| Crystal | Symmetry | System | Theory | Remark | Result |
|---|---|---|---|---|---|
| TiSi₂ | Cmcm, orthorhombic | C49 structure, axes a < c < b, in shear on (001) along [100], other stresses relaxed | r²SCAN | past the first instability in r2SCAN | strain energy at 17.5% shear strain 165.3 meV atom⁻¹; strain energy at 21% shear strain 221.3 meV atom⁻¹; strain energy at 24.5% shear strain 277.1 meV atom⁻¹; strain energy at 28% shear strain 331.0 meV atom⁻¹ |
| AlN | P6₃mc, hexagonal | ordered alloy with yttrium at a site fraction x = 1/4 on the aluminum sublattice, wurtzite structure, neutral Al3YN4 cell of symmetry P3m1, Y fills whole (0001) planes, in shear on (10-10) along [-12-10], other stresses relaxed | r²SCAN | the cell distorts with no load, and only one orientation of that was followed; a plane has slipped, so the cell is no longer wurtzite | strain energy at 21% shear strain 145.9 meV atom⁻¹; strain energy at 24.5% shear strain 183.5 meV atom⁻¹ |
| ZnTe | F4̄3m, cubic | in tension along [111], other stresses relaxed | r²SCAN | - | energy relative to the unstrained structure at 13.5% tensile strain 111.4 meV atom⁻¹; energy relative to the unstrained structure at 15% tensile strain 131.3 meV atom⁻¹; energy relative to the unstrained structure at 17.5% tensile strain 161.3 meV atom⁻¹ |